DFT results

CFe₂Ga₂Y (P4/mmm, #123), ε_biax = +3% in the (001) plane; optB88-vdW; density of states within about 0.2 eV of the Fermi level 0.885 states/eV per atom; energy relative to the unstrained cell 26.30 meV/atom; mean in-plane stress, positive in tension 9.525 GPa
GaSnSb (P-3m1), -3% uniaxial strain along [1-100]; r2SCAN; density of states within about 0.2 eV of the Fermi level 0.026 states/eV per atom; energy relative to the unstrained cell 6.345 meV/atom; uniaxial stress, positive in tension -2.122 GPa
Hf2GeSb3 (P-4m2); r2SCAN; density of states within about 0.2 eV of the Fermi level 0.335 states/eV per atom; Drude plasma energy (mean over directions) 3.567 eV; Drude plasma energy (in the basal plane) 4.130 eV; resistivity times mean free path, ρλ (mean over directions) 25.08 10⁻¹⁶ Ω m²; resistivity times mean free path, ρλ (in the basal plane) 19.59 10⁻¹⁶ Ω m²
Al₂C₂MoTa₃ (P3m1, #156); TM; density of states within about 0.2 eV of the Fermi level 0.347 states/eV per atom
HfV₄Zr (F4̄3m, #216); r2SCAN; density of states within about 0.2 eV of the Fermi level 2.173 states/eV per atom
LiPtTi₄ (P4/mmm, #123); PBEsol; density of states within about 0.2 eV of the Fermi level 0.557 states/eV per atom
Ga3AlN2As2 (Fmm2); HSE06; density of states within about 0.2 eV of the Fermi level 0.079 states/eV per atom
Ba2Au2In (Immm); r²SCAN+SOC; density of states within about 0.2 eV of the Fermi level 0.660 states/eV per atom
N₄Sc₅ (R3̄m, #166); vdW-DF3-opt1; density of states within about 0.2 eV of the Fermi level 0.284 states/eV per atom
GeNb₃Si₃W (Pm, #6); HSE06; density of states within about 0.2 eV of the Fermi level 0.362 states/eV per atom
MoRuIrO6 (P3m1), -1% biaxial strain in the (0001) plane; LDA; density of states within about 0.2 eV of the Fermi level 0.368 states/eV per atom; spin polarisation near the Fermi level -21.15 %; largest spin moment on one atom 1.469 μB
BIr₂LaZn₂ (P4/mmm, #123); HSE12s; density of states within about 0.2 eV of the Fermi level 0.227 states/eV per atom
Ge₂HgMgTe₄ (P2/m, #10); r2SCAN; density of states within about 0.2 eV of the Fermi level 0.250 states/eV per atom; shear modulus (Hill average) 22.08 GPa; Young's modulus (Hill average) 57.91 GPa; Poisson's ratio (Hill average) 0.311; longitudinal speed of sound in a polycrystal 3.457 km/s; transverse speed of sound in a polycrystal 1.811 km/s
fluorite-type AuIn₂, +1.6% [111] uniaxial strain; LDA; density of states within about 0.2 eV of the Fermi level 0.343 states/eV per atom; mean Fermi velocity 11.49 10⁵ m/s
Se₂Te₂VZr (P2/m, #10); revTPSS; density of states within about 0.2 eV of the Fermi level 0.404 states/eV per atom; spin polarisation near the Fermi level 60.62 %; largest spin moment on one atom 1.465 μB
As₂Ga₄NP (P3m1, #156); SCAN+rVV10; density of states within about 0.2 eV of the Fermi level 0.063 states/eV per atom